| Formula | Space group | System | Theory | Remark | Surface energy [J/m²] | measured |
|---|---|---|---|---|---|---|
| (10-10) wurtzite mercury sulfide surface | P63mc | 14.4 Å film | PBEsol | - | 0.21 | - |
| Ti-Ru-Ni-Ga compound TiRuNiGa | P4mm | (110) slab, 8.7 Å film | PW91 | doubtful: it includes the strain energy of another functional's geometry | 1.58 | - |
| (110) WGeSi surface | I4mm | 7.0 Å film | r2SCAN | doubtful: it includes the strain energy of another functional's geometry | 2.08 | - |
| (0001) hcp zinc surface | P63/mmc | 7.4 Å film | PBE | - | 0.35 | surface energy = 0.575 J/m² (hcp, single crystal, (0001) face, cleavage) |
| low cristobalite (silica) | - | (001) slab, 10.7 Å film | LDA | doubtful: it includes the strain energy of another functional's geometry | 2.15 | SiO2 (phase not stated): mean surface energy = 0.2577 J/m² (powder, filler surface in air, sum of dispersion and polar components, gravimetric wetting measurement) |
| (001) rock salt sodium chloride surface | - | 8.4 Å film | LDA | doubtful: it includes the strain energy of another functional's geometry | 0.25 | surface energy = 0.3 J/m² ((001) face, extrapolated to 0 K, cleavage or contact angle) |
| HfSi2 (hafnium disilicide) | Fddd | (100) slab, 3.8 Å film | PET-MAD-S 1.6 (machine-learned potential) | - | 1.87 | - |
| platinum silicide Pt2Si3 | P63/mmc | (0001) slab, 18.1 Å film | optB88-vdW | doubtful: it includes the strain energy of another functional's geometry | 1.23 | - |
| (11-20) AlB2-type magnesium diboride surface | - | 6.1 Å film | LDA | - | 2.70 | - |
| (100) KAgSb2S4 surface | C2 | 13.6 Å film | r2SCAN | - | 0.13 | - |
| Pd-Ni compound Pd5Ni | P-3m1 | (10-10) slab, 9.6 Å film | PBE | - | 1.54 | - |
| (11-20) Al2NP surface | R3m | 3.4 Å film | PET-OMAD-S (machine-learned potential) | - | 0.55 | - |
| cadmium zinc sulfide CdZnS2 | R3m | (11-20) slab, 11.8 Å film | PBE | doubtful: it includes the strain energy of another functional's geometry | 0.30 | - |
| (11-20) PbSi3C4 surface | P3m1 | 4.8 Å film | PBEsol | - | 1.93 | - |
| NbReSi | P-62m | (10-10) surface, 11.9 Å film | MACE-MPA-0 (machine-learned potential) | - | 2.61 | - |
| WMoSi4 | Imma | (110) surface, 5.9 Å film | r2SCAN+SOC | doubtful: it includes the strain energy of another functional's geometry | 2.52 | - |
| tantalum niobium germanide Ta2NbGe6 | C222 | (001) slab, 13.5 Å film | PET-OMAD-S (machine-learned potential) | - | 1.76 | - |
| MgInAlO4 | R3m | (11-20) surface, 4.9 Å film | SevenNet-l3i5 (machine-learned potential) | - | 1.20 | - |
| wurtzite CdS | P63mc | (11-20) surface, 4.1 Å film | PBE | doubtful: it includes the strain energy of another functional's geometry | 0.27 | - |
| TiNbC2 | R-3m | (11-20) surface, 4.6 Å film | PBE | doubtful: it includes the strain energy of another functional's geometry | 3.45 | - |
| Pt2Mo-type VNi2 | Immm | (001) surface, 7.5 Å film | MEAM (force field) | - | 2.44 | - |
| (010) monoclinic zirconium dioxide surface | P21/c | 10.4 Å film | PBEsol | - | 2.46 | ZrO2 (monoclinic, P21/c): mean surface energy = 2.9 J/m² (surface enthalpy, hydrated surface, averaged over facets, calorimetry on nanoparticles) |
| indium aluminum phosphide In2AlP3 | Imm2 | (010) slab, 18.2 Å film | PET-OMAD-S (machine-learned potential) | - | 0.73 | - |
| (001) orthorhombic nickel germanide surface | Pnma | 8.6 Å film | PET-OMat-S (machine-learned potential) | - | 1.25 | - |